According to a mean-field microkinetic model on rev-vdW-DF2 (worse than guessing on published processes), thermal ALD of NiSi on Ni/Si-terminated NiSi(111) from Ni(EtCp)2, then SiH3CH3 (doses: 10 Pa for 2 s then 100 Pa for 10 s, with 5 s purges) (remark: this model missed its lab check; growth from the precursor alone may be false; the model has no sink for the precursor's carbon, so any that stays limits growth; no growth of NiSi, with solid C favoured; that may be false, as this functional puts deposition too far uphill) has a net per-cycle Ni growth at 400 °C of 0.00 atoms/nm² and a net per-cycle Si growth at 400 °C of 0.00 atoms/nm².

According to a mean-field microkinetic model on r2SCAN+rVV10//rev-vdW-DF2 (worse than guessing on published processes), thermal Ni ALD on Ni(111) with CpNi(allyl) dosed first, NH3 second and H2 third (doses: 10 Pa for 2 s then 100 Pa for 10 s then 100 Pa for 10 s, with 5 s purges) (remark: this model missed its lab check; the model has no sink for the precursor's carbon, so any that stays limits growth; self-limited growth, with solid C favoured) has a net per-cycle Ni growth at 200 °C of 0.51 atoms/nm².